DFT results

Ba4Cu intermetallic (Pm-3m) by r2SCAN => Ba 5p orbital occupancy per atom 6.0, barium 5p band centre (filled states only, Fermi level at zero) -14.71 eV, Cu 3d orbital occupancy per atom 9.9, copper 3d band centre (filled states only, Fermi level at zero) -3.01 eV
Ba4InNb3O12 (Im-3m) by r2SCAN => Ba 5p orbital occupancy per atom 5.9, barium 5p band centre (filled states only, Fermi level at zero) -13.80 eV, In 5s orbital occupancy per atom 0.5, indium 5s band centre (filled states only, Fermi level at zero) -8.59 eV, In 5p orbital occupancy per atom 0.7, indium 5p band centre (filled states only, Fermi level at zero) -6.55 eV
rubidium holmium selenide (RbHoSe2) (R-3m) by r2SCAN+rVV10 => Rb 4p orbital occupancy per atom 6.0, occupied Rb 4p band centre relative to the VBM -10.56 eV, Ho 5d orbital occupancy per atom 1.8, Se 4p orbital occupancy per atom 4.9, occupied Se 4p band centre relative to the VBM -1.59 eV
Tutton salt K2Ni(SeO4)2·6H2O by r2SCAN+U => K 3p orbital occupancy per atom 6.0, occupied K 3p band centre relative to the VBM -11.27 eV, Ni 3d orbital occupancy per atom 8.2, occupied Ni 3d band centre relative to the VBM -1.77 eV, H 1s orbital occupancy per atom 0.4, occupied H 1s band centre relative to the VBM -6.98 eV
TaNbMn intermetallic (I4mm) by r2SCAN => Ta 5d orbital occupancy per atom 3.9, tantalum 5d band centre (filled states only, Fermi level at zero) -2.45 eV, Nb 4d orbital occupancy per atom 4.3, niobium 4d band centre (filled states only, Fermi level at zero) -2.42 eV, Mn 3d orbital occupancy per atom 5.9, manganese 3d band centre (filled states only, Fermi level at zero) -1.87 eV
Sr3Pd2Sn9 intermetallic (Immm) by r2SCAN => Pd 4d orbital occupancy per atom 9.4, palladium 4d band centre (filled states only, Fermi level at zero) -3.30 eV, Sn 5s orbital occupancy per atom 1.6, tin 5s band centre (filled states only, Fermi level at zero) -7.32 eV, Sn 5p orbital occupancy per atom 2.8, tin 5p band centre (filled states only, Fermi level at zero) -3.09 eV
HfV4In intermetallic (F-43m) by r2SCAN => In 5p orbital occupancy per atom 2.7, indium 5p band centre (filled states only, Fermi level at zero) -2.91 eV
barium strontium tin oxide (Ba4SrSn5O15) (P4/mmm) by r2SCAN => Ba 5p orbital occupancy per atom 5.9, occupied Ba 5p band centre relative to the VBM -10.37 eV, Sn 5s orbital occupancy per atom 0.6, occupied Sn 5s band centre relative to the VBM -6.77 eV, Sn 5p orbital occupancy per atom 0.9, occupied Sn 5p band centre relative to the VBM -3.95 eV
Ca2Cu3P4 (Ibam) by r2SCAN => Cu 3d orbital occupancy per atom 9.7, copper 3d band centre (filled states only, Fermi level at zero) -3.79 eV, P 3p orbital occupancy per atom 4.2, phosphorus 3p band centre (filled states only, Fermi level at zero) -4.13 eV
AuTeO4 (C2/m) by r2SCAN => Au 5d orbital occupancy per atom 9.1, occupied Au 5d band centre relative to the VBM -2.93 eV, Te 5s orbital occupancy per atom 0.7, occupied Te 5s band centre relative to the VBM -11.36 eV, Te 5p orbital occupancy per atom 1.3, occupied Te 5p band centre relative to the VBM -7.26 eV
lithium scandium uranium selenide (Li2Sc2USe6) (C2/m) by r2SCAN => Sc 3d orbital occupancy per atom 1.6, U 6d orbital occupancy per atom 2.4, U 5f orbital occupancy per atom 2.9, occupied U 5f band centre relative to the VBM -0.61 eV, Se 4p orbital occupancy per atom 4.7, occupied Se 4p band centre relative to the VBM -2.51 eV
Sc4RuCu2Al intermetallic (R-3m) by r2SCAN => Sc 3d orbital occupancy per atom 1.9, scandium 3d band centre (filled states only, Fermi level at zero) -1.93 eV, Ru 4d orbital occupancy per atom 7.6, ruthenium 4d band centre (filled states only, Fermi level at zero) -2.09 eV, Cu 3d orbital occupancy per atom 9.7, copper 3d band centre (filled states only, Fermi level at zero) -3.25 eV
barium yttrium nickel oxide (Ba5Y8Ni4O21) (I4/m) by r2SCAN+U => O 2p orbital occupancy per atom 5.1, occupied O 2p band centre relative to the VBM -2.23 eV
lanthanum nickel silicide (La11Ni4Si6) (C2/m) by r2SCAN => La 5d orbital occupancy per atom 2.2, lanthanum 5d band centre (filled states only, Fermi level at zero) -1.80 eV, La 4f orbital occupancy per atom 0.2, lanthanum 4f band centre (filled states only, Fermi level at zero) -1.33 eV, Ni 3d orbital occupancy per atom 8.8, nickel 3d band centre (filled states only, Fermi level at zero) -1.87 eV
NiFe2Ti3P6O24 (P1) by r2SCAN+U => P 3p orbital occupancy per atom 1.0, occupied P 3p band centre relative to the VBM -6.50 eV, O 2p orbital occupancy per atom 5.0, occupied O 2p band centre relative to the VBM -4.29 eV
Sn4SI6 (C2/m) by r2SCAN+rVV10 => Sn 5s orbital occupancy per atom 1.9, occupied Sn 5s band centre relative to the VBM -5.60 eV, Sn 5p orbital occupancy per atom 1.7, S 3p orbital occupancy per atom 4.6, occupied S 3p band centre relative to the VBM -3.11 eV, I 5p orbital occupancy per atom 5.2